Calculated properties

BN (boron nitride), primary N recoil, hexagonal BN structure, atom with 3 B neighbours, 192 atoms at 0 K, lattice from r2SCAN+rVV10, recoil direction [-0.1 -0.52 0.62 1] (77° from a bond), passing 1.2 Å from the B atom 3.0 Å along the path, one run with a 24.8 eV recoil / r²SCAN molecular dynamics / PE at 2.43 fs, referenced to the perfect lattice: 1.30 eV / PE at 3.66 fs, referenced to the perfect lattice: 2.64 eV / PE at 5.54 fs, referenced to the perfect lattice: 5.17 eV / PE at 8.2 fs, referenced to the perfect lattice: 8.84 eV / PE at 11.98 fs, referenced to the perfect lattice: 12.92 eV / PE at 17.67 fs, referenced to the perfect lattice: 17.00 eV
InGaZnO4, recoiling O atom, layered, Ga/Zn-ordered structure, axes b < a < c, bonded to 3 In and 1 Zn, 182-atom cell at 0 K, kicked about 3° off [010], 43° from pointing at a bonded neighbour, on a line that passes 0.2 Å from the O atom 3.3 Å ahead, one trajectory after a recoil of 14.3 eV / PBEsol on r²SCAN geometries (remark: not checked against measurements; may be off, as a trajectory didn't conserve energy well; may depend on the k-points and the cell's size) / trajectory maximum of E_pot − E_pot(perfect crystal): 9.84 eV